Simulation summary

## zinc blende InP (#216), nitrogen-on-phosphorus substitution paired with an oxygen-on-phosphorus substitution, in the q = -1 charge state
DFT (r2SCAN) results
remark: such values missed their lab check, which had only other elements; one k-point can split like atoms by about 0.3 eV
In 3d BE shift vs. defect-free bulk in the initial-state approximation (single atom 4.2 Å from the defect centre, higher-valued of 2 environments at this distance): -0.03 eV
initial-state In 3d core-level binding energy shift relative to the pristine crystal, averaged over 2 atoms at 4.4 Å from the defect center (lower value of 2 inequivalent site types at that distance): -0.32 eV
In 3d BE shift vs. defect-free bulk in the initial-state approximation (single atom 4.4 Å from the defect centre, higher-valued of 2 environments at this distance): -0.19 eV
P 2p ΔBE (initial state, defective minus perfect crystal, 2-atom average at 5.2 Å from the defect center): -0.21 eV
P 2p ΔBE (initial state, defective minus perfect crystal, 2-atom average at 5.3 Å from the defect center): -0.15 eV
In 3d ΔBE (initial state, defective minus perfect crystal, 2-atom average at 5.5 Å from the defect center): -0.28 eV

## CuAu-I ordered InGaAs2, tellurium-on-arsenic substitution paired with an arsenic-site vacancy, alternating In and Ga (001) planes (real alloy largely random), charge state +2
DFT (r2SCAN) results
remark: such values missed their lab check, which had only other elements; one k-point can split like atoms by about 0.3 eV
In 3d XPS binding energy shift from the pristine host (initial-state approximation, one atom 1.3 Å away from the defect center): 0.95 eV
In 3d XPS binding energy shift from the pristine host (initial-state approximation, one atom 2.8 Å away from the defect center): 0.78 eV
In 3d XPS binding energy shift from the pristine host (initial-state approximation, one atom 3.5 Å away from the defect center): 0.56 eV
Ga 2p XPS binding energy shift from the pristine host (initial-state approximation, one atom 3.5 Å away from the defect center): 0.44 eV
Ga 2p XPS binding energy shift from the pristine host (initial-state approximation, one atom 3.7 Å away from the defect center): 0.84 eV
Ga 2p XPS binding energy shift from the pristine host (initial-state approximation, one atom 4.7 Å away from the defect center): 0.52 eV